DFT results

A Cu interstitial (Cu_{i}) in alpha-quartz SiO2 (P3221) (N↑ − N↓ equivalent to 0 μB at q = +1 and 1 μB at q = 0) was studied in HISS (remark: one charge is never the lowest (negative U)), where its ΔQ (+1/0) equals 8.98 amu^½ Å and its ΔR_max between charge states +1 and 0 equals 0.92 Å.

A Si antisite on the N site (SiN) in β-Si3N4 (3-coordinate N site, mean N–Si bond length 1.74 Å, spin-only moments 1 μB (charge 0) and 0 μB (charge -1), charge 0 in a higher-lying local minimum) was studied in DD-r2SCAN (remark: one charge is never the lowest (negative U)), where its ΔQ (0/-1) equals 3.49 amu^½ Å and its ΔR_max between charge states 0 and -1 equals 0.55 Å.

A C-for-O substitution (CO) in monoclinic HfO2 (3-fold Hf-coordinated O site, mean distance 2.08 Å, total magnetic moment 0 μB for q = +6 and 1 μB for q = +5) was studied in r2SCAN meta-GGA (remark: it has rearranged away from the named sites; one charge is never the lowest (negative U); an unsure charge correction), where its ΔQ (+6/+5) equals 3.28 amu^½ Å and its ΔR_max between charge states +6 and +5 equals 0.26 Å.

F on N's site in wurtzite GaN (P63mc) (net spin 1 μB at charge +1 and 0 μB at charge 0) was studied in HSE06 hybrid DFT (remark: one charge is never the lowest (negative U)), where its ΔQ (+1/0) equals 5.06 amu^½ Å and its ΔR_max between charge states +1 and 0 equals 0.47 Å.